Computed values

Crystal  Symmetry  Theory  ⟨q_Bader⟩(Mg) [e]  ⟨q_Bader⟩(Ru) [e]  ⟨q_Bader⟩(O) [e]
monoclinic MgRuO4  P2/c  DFT (r2SCAN)  1.77  2.27  -1.01